reaction Ti(CH3CH(CH3)O)* → TiO* + CH3CHCH3* on N/Ti-terminated TiN(100) by optB88-vdW//rev-vdW-DF2 (remark: the same calculation in rev-vdW-DF2 missed its lab check) → activation barrier relative to the adsorbed reactant 0.82 eV
Co(PF$_3$)$_2$(a) → Co(PF$_3$)(a) + PF$_3$(a), CoSi$_2$(110), Co/Si termination by optB88-vdW//rev-vdW-DF2 (remark: the same calculation in rev-vdW-DF2 missed its lab check) → activation barrier relative to the adsorbed reactant 0.45 eV
Si$_2$H$_6$* → 2 SiH$_3$* on Br-precovered Mo(321) (6.3 Br/nm²), 1.11 nm² surface supercell by r2SCAN+rVV10//rev-vdW-DF2 (remark: the same calculation in rev-vdW-DF2 missed its lab check on clean surfaces' barriers; an adsorbed state may be short-lived; it may split as it lands; the barrier may be far too high, as the path may not begin at the reactant's lowest pose; the layer rearranges into a higher form than its reference, and a lower one may exist; only an estimate, as no saddle converged) → activation barrier relative to the adsorbed reactant 0.98 eV
the reaction CH3CH2I* → CH3CHI* + H* on Ir(111) precovered with 7.8 CO per nm², 1.03 nm² cell by rev-vdW-DF2 (remark: this method missed its lab check on clean surfaces' barriers; the layer rearranges into a higher form than its reference, and a lower one may exist; the barrier may be too high, as the path starts above the reactants' lowest state) → activation barrier relative to the adsorbed reactant 1.55 eV